formula & space group & system & theory & remark & result \\
\hline
amorphous phase of SnO$_{2}$ & - & reaction Sn-O + NH3 → Sn-NH2 + H-O of one molecule with one Sn-O bond, one bond chosen as representative, 2.07 Å long, coordination 5 O at the attacked Sn and 3 Sn at the leaving O, angles to the bond at that O 113° and 128° & r²SCAN+rVV10 & not checked against measurements; a learned potential made the glass; other bonds change too; the search is unsure in glasses with a metal; includes a lasting rearrangement of the glass & encounter complex energy relative to the infinitely separated molecule and glass 1.67 eV \\
amorphous multicomponent oxide with In, Ga and Zn cations in a mole ratio of 1:4:1 & - & O atom (neighbours Ga at 1.92 Å (which has 4 O), In at 2.15 Å (5 O), Ga at 2.18 Å (5 O), In at 2.19 Å (5 O); 2.5 Å from the defect) at an O vacancy (charge +2; the missing O was bonded to 1 In and 2 Ga; nearest metals In at 2.2 Å, Ga at 2.7 Å, Ga at 2.8 Å, In at 3.3 Å and Ga at 3.5 Å), 1 eV smearing, energy calibration from the experimental ZnO peak position & LAK with a full core hole on r²SCAN geometries & not checked against measurements; a learned potential made the glass & O K-edge absorption intensity at the top of peak 1 of 4 (as a cross section) 0.76 Mb; σ$_{peak}$ (O K-edge, 2nd of 4 peaks) 0.90 Mb; O K-edge absorption cross section at the 3rd of 4 peaks 0.77 Mb; O K-edge XAS intensity at the top of peak 4 of 4 (as a cross section) 0.41 Mb \\
lone Pd ad-atom on Os(0001) & - & - & transition-state theory on PBEsol with r²SCAN+rVV10's prefactor & the same calculation in r2SCAN+rVV10 missed its lab check on barriers & surface-diffusion hop rate per path, lowest-barrier direction, 25 °C 5.8e+08 s⁻¹; surface-diffusion hop rate per path, lowest-barrier direction, 100 °C 3e+09 s⁻¹; surface-diffusion hop rate per path, lowest-barrier direction, 250 °C 2e+10 s⁻¹; surface-diffusion hop rate per path, lowest-barrier direction, 400 °C 5.6e+10 s⁻¹ \\
MgZnSe2 & P-4m2 & K on Zn's site, an ordered alloy & DD-RSH-CAM & - & K–Se nearest-neighbour bond length for charge +2 2.93 Å; K dopant offset from the lattice site at q = +2 1.62 Å; K–Se nearest-neighbour bond length for charge +1 2.92 Å; K dopant offset from the lattice site at q = +1 1.70 Å; K–Se nearest-neighbour bond length for charge 0 2.96 Å; K dopant offset from the lattice site at q = 0 0.43 Å \\
Si-H bond oxidation by HOCl in aqueous solution (Si cluster model SiH(SiH$_{3}$)$_{2}$-H) & - & concerted oxidation with 3 additional explicit waters, etchant concentration 1 mol L⁻¹ & DLPNO-CCSD(T)/CBS//B3LYP-D4 plus ωB97M-V/SMD solvation & this method missed its lab check; only the oxidant's O transfer was searched, and its Cl transfer may be much faster & log10 of the per-bond transition state theory rate in s⁻¹ at 25 °C in 1 M etchant -11.1 \\
Si(100)-2×1 slab with the dangling bond of every dimer atom saturated by one H & - & reaction Si-H* + BEt3 → Si-BEt2* + C2H6 (ligand exchange on a hydrogen-ended surface), 1.18 nm² surface cell & r²SCAN+rVV10 & - & change in zero-point energy from the adsorbed initial state to the transition state 0.03 eV; ZPE contribution to the barrier height measured from the separated reactants 0.03 eV; zero-point energy correction to the adsorption energy before reaction 0.00 eV; ZPE contribution to ΔE$_{rxn}$ (separated products relative to separated reactants) 0.05 eV \\
cubic Al$_{3}$Sc & No. 221 & Ir randomly substituted for Al, 2.9 defects per 100 lattice sites, i.e. 4% of the Al sublattice & DFT (PBEsol) & - & density 3.58 g/cm3; (V − V$_{perfect}$)/V$_{perfect}$ at equal number of lattice sites (uncertainty ≥ 0.5 pp) -0.9 % \\
Si$_{0.5}$Ge$_{0.5}$(100) passivated with OH on the Si end and H on the Ge end of every dimer, switching sides from one dimer to the next in the row & - & Xe atom (no bond to the surface) of reacted XeF2 (split into Xe (with no bond to the surface), F (on Ge) and F (on Si)), at a coverage of 0.82/nm² & r²SCAN ΔSCF on r²SCAN+rVV10 geometries & its lab check passed, but had no case like this; one random arrangement of the alloy; other products may be lower & binding energy E$_{b}$ of the xenon 3d5/2 level with respect to the vacuum level of the surface without adsorbates (calibrated to one measured line) 675.35 eV \\
hexagonal ZrB$_{2}$ & No. 191 & solute Mn atoms, element-rich limits at μ$_{i}$ = μ$_{i}$(pure element) or where a vacancy formation energy reaches zero, other compounds neglected & optB86b-vdW on r²SCAN geometries & the same calculation in r2SCAN missed its lab check; may not be converged with the cell's size; this route is in doubt & activation energy for Zr-vacancy-mediated diffusion at equilibrium under Zr-rich conditions, referenced to the most stable site 10.57 eV; B-rich equilibrium activation enthalpy of diffusion via V_Zr, with its most stable site as the zero of energy 7.10 eV \\
hexagonal MoTe$_{2}$ & - & iridium atom occupying a molybdenum lattice site, Δμ$_{i}$ = 0 for all elements, relative to the elemental phases & r²SCAN+rVV10 with HSE06 band edges & not checked against measurements & defect formation enthalpy with the Fermi energy at midgap 1.70 eV; preferred defect charge q with the electron chemical potential at mid-gap 0.00 e \\
Ge monovacancy near the interface between SiO$_{2}$ and Ge(001) & - & 0.8 Å into the Ge from interface 1, at a site bonded to 2 Ge + 2 O & hybrid DFT (HSE06) & one site in one model; includes a wider rearrangement of the stack; the carrier is trapped on other atoms nearby; not converged with the cell's size; this method missed its lab check & effective correlation energy U for defect charge q = 0 0.59 eV \\
decomposition of Si$_{3}$H$_{8}$* to SiH$_{3}$SiH$_{2}$* + SiH$_{3}$* on Si-terminated NbSi$_{2}$(10$\bar{1}$2) with an overlayer of 13.7 Si atoms nm⁻² & - & 1.53 nm² surface supercell & RPBE//rev-vdW-DF2 & not checked against measurements; the layer has a lower arrangement that the search missed & energy of reaction with all species adsorbed separately -1.12 eV \\
Ni-terminated δ-Ni$_{2}$Si(100) with Sc substituted for one Ni atom 3.8 Å below the surface & - & b < a < c setting & BEEF-vdW on rescaled rev-vdW-DF2 geometries & the same calculation in rev-vdW-DF2 missed its lab check on pure metals; the clean slab may be magnetic; a whole plane shifted sideways, so it may depend on the slab's size & formation energy of substitutional Sc on the Ni site, referenced to solid Sc and ferromagnetic solid Ni 0.74 eV \\
HfZrO$_{4}$ & No. 7 & defect pair of a nitrogen atom occupying an oxygen lattice site and a strontium atom occupying a hafnium lattice site, polar orthorhombic phase, Hf and Zr in alternate (001) planes, charge +2, at a 3-fold site of O, C1 symmetry, local vibrational mode: the highest of 2 & DFT (r2SCAN) & its lab check passed, but had no case like this & harmonic frequency 1141 cm-1; harmonic vibrational frequency with the defect's ¹⁴N replaced by ¹⁵N 1119 cm-1 \\
a-In-Zn-O (cation ratio In:Zn = 1:5) & - & O atom (bonded to 1 In and 3 Zn; 2.87 Å from the defect) at an O vacancy holding one H (charge +1; as H on metal; the missing O was bonded to 2 In and 1 Zn; nearest metals Zn at 2.0 Å, In at 2.1 Å, In at 2.5 Å, Zn at 2.8 Å and Zn at 3.2 Å) & LAK on r²SCAN geometries & such values missed their lab check; a learned potential made the glass & C_Q(¹⁷O) -2.03 MHz \\
amorphous-phase ZrF$_{4}$ & - & reaction Zr* + 4 F* + 3 SiH4(g) → Zr vacancy + ZrH3F(g) + 3 SiH3F(g) at a top Zr atom (originally bonded to 6 F), surface unit cell of 1.39 nm² & ωB97M-V//r²SCAN+rVV10 & r2SCAN+rVV10 missed its lab check on which materials etch; one site of one small amorphous model & overall energy of reaction per atom etched 6.38 eV \\
CuAl2 & I4/mcm & added Al atom, having taken the site of one Cu, which it pushed off & LAK + defect scattering theory & not checked against measurements; less reliable, as a host atom has left its site & average residual resistivity per at.% over crystal directions, dilute limit 5.64 μΩ cm per at.% \\
AlN(0001) with 3/4 ML NH$_{2}$ and 1/4 ML NH$_{3}$ on the Al top layer & - & recoil ejection of Al(NH2) from the surface, 13.92 eV recoil of Al(NH$_{2}$) as a whole along the outward surface normal, 3 Al-N bonds to the surface, Al 2.42 Å below the highest atom, 1.00 nm² cell, 0 K, single trajectory, departing fragment = kicked atoms plus any ligands still attached, minus any atoms that broke away & r²SCAN molecular dynamics & may be off, as the trajectory didn't conserve energy well & highest inward force on the departing fragment 7.04 eV/Å; rise of the departing fragment at the maximum attractive force 1.01 Å \\
monoclinic GaAl$_{7}$N$_{8}$ & No. 8 & carbon atom occupying a nitrogen lattice site, ordered alloy, 2a site coordinated by 3 Al and 1 Ga at an average distance of 1.91 Å & r²SCAN with HSE06 band edges & a charge may not be stable; an unsure finite-size correction; may be too deep; the host's gap may be too narrow; this method missed its lab check & trap level E$_{t}$ − E$_{v}$ (2+/3+) 0.02 eV; trap depth E$_{c}$ − E$_{t}$ (2+/3+) 5.21 eV \\
bare Rh(111) & - & etch step CF4(g) → CF3 (on 1 Rh) + F (on 3 Rh) (CF4 breaking its C-F bond), 0.99 nm² cell & transition-state theory on r²SCAN+rVV10 & not checked against measurements; r2SCAN+rVV10's magnetism here may be an artefact & common logarithm of the reaction frequency per free site in s⁻¹ at 25 °C, gas supplied at 1 Torr -25.5; common logarithm of the reaction frequency per free site in s⁻¹ at 250 °C, gas supplied at 1 Torr -12.6; common logarithm of the reaction frequency per free site in s⁻¹ at 600 °C, gas supplied at 1 Torr -5.5; log10 of the kinetic constant in s⁻¹ for the adsorbed molecule passing over the barrier at 25 °C -19.7; log10 of the kinetic constant in s⁻¹ for the adsorbed molecule passing over the barrier at 250 °C -5.3; log10 of the kinetic constant in s⁻¹ for the adsorbed molecule passing over the barrier at 600 °C 2.4 \\
zinc-blende GaP & F-43m & Cl on P's site, net spin 0 μB at charge +2 and 1 μB at charge +1 & DD-r²SCAN & one charge is never the lowest (negative U); such values missed their lab check & PL FWHM (0 K, electron capture, initial charge +2) 0.10 eV; PL FWHM (0 K, hole capture, initial charge +1) 0.11 eV \\
GaAs & - & defect pair of an oxygen atom occupying an arsenic lattice site and an arsenic vacancy, M$_{tot}$ = 1 μ_B at q = +1, M$_{tot}$ = 0 μ_B at q = 0, metastable state at q = +1 & DD-r²SCAN & one charge is never the lowest (negative U); such values missed their lab check & relaxation energy in charge state 0, from the equilibrium geometry of charge state +1 0.33 eV \\
antiparallel bilayer of H-WTe2 in AbA AcA stacking & - & stacking sequence read from the bottom up, capital letters denote anions & HSE06-D3(BJ) on r²SCAN+rVV10 geometries & not checked against measurements; sensitive to the layer spacing, which this method didn't relax & relative stacking energy (AbA BaB set to zero) 199.34 meV per unit cell \\
the aqueous cleavage of the W-O bond of WO2(OH)-OWO2OH (a cluster model of WO3) by F⁻ & - & 6 further explicit waters, etchant at 1 mol/L, a path on which the metal first binds the new group & LC-ωPBE-D3(BJ)/SMD//B3LYP-D4 & this method missed its lab check; includes the metal's uptake of water; the metal may hold too few waters; forms with a further bridge, which can be much lower, were left out & Gibbs free energy of the reactant complex relative to the separated reactants at 25 °C -82.1 kJ mol⁻¹; activation free energy from the separated reactants to the first transition state (W–F bond formation) at 25 °C -58.4 kJ mol⁻¹; ΔG of the intermediate vs. separated reactants (bond intact, new ligand other than H2O on the metal, 25 °C) -101.0 kJ mol⁻¹; Gibbs energy at 25 °C of the second transition state, where the tungsten–oxygen bond breaks, referenced to infinitely separated reactants -58.5 kJ mol⁻¹; Gibbs free energy of the product complex relative to the separated reactants at 25 °C -76.5 kJ mol⁻¹ \\